Calculated properties

CoPdAs6 (C2/m), (110) surface, 8.9 Å film | HSE06 | density of states within about 0.2 eV of the Fermi level: 0.196 states/eV per atom
TiCu3Al2 (P63/mmc), neutral Al-on-Cu antisite (11-fold site), 48-atom cell, from the pure elements | HSE06 (remark: doubtful: it includes the strain energy of another functional's geometry) | formation energy: 0.2 eV
AlZn₂Cu₅(100) surface (I4/mmm, no. 139), 5.6 Å film | LDA (remark: doubtful) | density of states within about 0.2 eV of the Fermi level: 0.280 states/eV per atom
Zr₂HfS₂Te₂Se₂ (Cm, no. 8) | optB88-vdW (remark: doubtful: it includes the strain energy of another functional's geometry) | energy of mixing from HfZr2S2Se4 and HfZr2S2Te4 in the Cm structure: -2.403 meV/atom